Calculated properties

| compound | symmetry | system | functional | result | measured |
|---|---|---|---|---|---|
| rock-salt CaO | Fm-3m | +1.5% shear strain between [110] and [001] | HSE06+BSE | binding energy of the lowest zero-momentum exciton 0.480 eV; optical gap (lowest bright exciton) 5.116 eV; n at 589 nm including e–h interaction 2.024 | unstrained CaO (Fm-3m): refractive index = 1.804 (extrapolated to infinite wavelength) |
| Rb₂AlH₅ | P4/mmm | - | G0W0+BSE | binding energy of the lowest zero-momentum exciton 0.883 eV; n at 589 nm including e–h interaction 1.749 | - |
| Li₂O | Pnma | - | HSE06+BSE | binding energy of the lowest zero-momentum exciton 0.933 eV; optical gap (lowest bright exciton) 6.474 eV; n at 589 nm including e–h interaction 1.810 | Li2O (antifluorite (C1), Fm-3m): refractive index = 1.644 (at 589 nm) |
| ScAl2N3 | P3m1 | at 4 GPa | HSE06+BSE | binding energy of the lowest zero-momentum exciton 0.472 eV; optical gap (lowest bright exciton) 3.848 eV; n at 589 nm including e–h interaction 2.456 | - |